Calculated properties

Within LDA, a bilayer of H-WSTe (S-W-Te from the bottom) on MoSe2 midway between AbA BaB and AbA CbC stacking (stacking notation starts at the bottom, capitals mark anions, common in-plane lattice imposed on the layers) (remark: not checked against measurements) is found to have a total energy minus that of the AbA BaB stacking sequence of 24.19 meV per unit cell, an interlayer spacing d (between the facing atomic planes) of 3.105 Å and an electrostatic potential jump from the vacuum below to the vacuum above of 1331.6 mV.